Simulation summary

Task: estimate the LDA+U result for HfSiN₂O [No. 4] (lattice fixed to that of GeSiN₂O).
Answer: calculated band gap 3.28 eV